Calculated properties

HSE06 run on diamond cubic elemental silicon, iron–boron complex (Fe_i–B_Si), charge +1, spin 2, about Cs symmetry, nucleus: Fe with 1 B at 2.17 Å and 9 Si at 2.44 to 2.87 Å, part of the defect and with the most spin (remark: transition-metal guests' couplings missed their lab check; the orbital term is left out, and may be large) finished: principal component of the ⁵⁷Fe hyperfine tensor (smallest in absolute value) = -6.56 MHz, ⁵⁷Fe hyperfine coupling constant A2 (principal values A1, A2, A3 in order of magnitude) = -13.1 MHz, principal ⁵⁷Fe hyperfine coupling constant of largest magnitude = -19.3 MHz, core contribution to A_iso(⁵⁷Fe) = -25.9 MHz